MoRu<sub>4</sub>Al<sub>3</sub> (space group P4/mmm, #123) by r2SCAN -> formation energy per atom -0.6 eV atom⁻¹
MoFe<sub>4</sub>Cu (space group F-43m, #216) by r2SCAN -> formation energy per atom 0.2 eV atom⁻¹
HfCoRh<sub>4</sub>Zn<sub>2</sub> (space group P4/mmm, #123) by r2SCAN -> formation energy per atom -0.6 eV atom⁻¹
EuAlH<sub>5</sub> (space group P2<sub>1</sub>2<sub>1</sub>2<sub>1</sub>, #19) by r2SCAN -> formation energy per atom -0.4 eV atom⁻¹
Be(NH3)4Cl2 (space group Pna21) by r2SCAN+rVV10 -> formation energy per atom -0.7 eV atom⁻¹ [measured: Be(NH3)4Cl2 (phase not stated): formation enthalpy -1089.5 kJ/mol, or -0.59431 eV/atom (298.15 K)]
MnCo3H4 (space group Pm-3m) by r2SCAN -> formation energy per atom 0.0 eV atom⁻¹
Sc4Bi2SbAs (space group P2/m) by r2SCAN+rVV10 -> formation energy per atom -1.1 eV atom⁻¹
TaPdPt<sub>6</sub> (space group P4/mmm, #123) by r2SCAN -> formation energy per atom -0.5 eV atom⁻¹